Relaxed structures from a DFT study of HCOOH adsorbed on Mo(110) precovered with 6.2 O per nm²

They can include metastable forms and reference structures, such as a clean host or a free molecule. Learned potentials proposed many of the starting structures, and made any amorphous part.

A slab (CH2Mo64O9), relaxed in rev-vdW-DF2 with the first 32 atoms held:
76
Lattice="10.9074 0 0 -3.6358 10.2836 0 0 0 25" pbc="T T F"
Mo 0 0 6
Mo 2.727 0 6
Mo 5.454 0 6
Mo 8.181 0 6
Mo -0.909 2.571 6
Mo 1.818 2.571 6
Mo 4.545 2.571 6
Mo 7.272 2.571 6
Mo -1.818 5.142 6
Mo 0.909 5.142 6
Mo 3.636 5.142 6
Mo 6.363 5.142 6
Mo -2.727 7.713 6
Mo 0 7.713 6
Mo 2.727 7.713 6
Mo 5.454 7.713 6
Mo 0.909 1.285 8.226
Mo 3.636 1.285 8.226
Mo 6.363 1.285 8.226
Mo 9.089 1.285 8.226
Mo 0 3.856 8.226
Mo 2.727 3.856 8.226
Mo 5.454 3.856 8.226
Mo 8.181 3.856 8.226
Mo -0.909 6.427 8.226
Mo 1.818 6.427 8.226
Mo 4.545 6.427 8.226
Mo 7.272 6.427 8.226
Mo -1.818 8.998 8.226
Mo 0.909 8.998 8.226
Mo 3.636 8.998 8.226
Mo 6.363 8.998 8.226
Mo -0.9 2.545 10.437
Mo 1.822 2.567 10.433
Mo 4.546 2.579 10.403
Mo 7.277 2.557 10.444
Mo 5.441 7.713 10.439
Mo 8.15 7.71 10.442
Mo 0.002 0.011 10.516
Mo 2.693 0.024 10.473
Mo 0.914 5.123 10.483
Mo 3.627 5.136 10.495
Mo 6.362 5.133 10.491
Mo 9.093 5.12 10.478
Mo 0.002 7.719 10.466
Mo 2.716 7.714 10.49
Mo 1.825 10.28 10.476
Mo 4.566 10.273 10.486
Mo 3.651 1.324 12.612
Mo 6.292 1.33 12.581
Mo 2.832 3.888 12.646
Mo -1.014 6.465 12.624
Mo 0.775 9.081 12.643
Mo 9.043 1.306 12.705
Mo 0.894 1.371 12.732
Mo 0.134 3.806 12.694
Mo 5.583 3.807 12.702
Mo 8.316 3.823 12.685
Mo 4.538 6.454 12.655
Mo 7.154 6.458 12.654
Mo -1.777 8.809 12.739
Mo 3.631 8.934 12.707
Mo 6.35 8.936 12.661
Mo 1.76 6.539 12.8
O 7.585 0.391 13.818
O -1.223 4.846 13.825
O 6.941 4.827 13.833
O 1.48 4.86 13.84
O 4.218 4.852 13.826
O 10.44 0.24 13.861
O 2.092 8.185 13.898
O 2.432 1.049 14.327
C -0.816 10.009 14.502
O -1.973 9.208 14.867
H -2.763 9.806 14.982
H -0.051 9.883 15.282
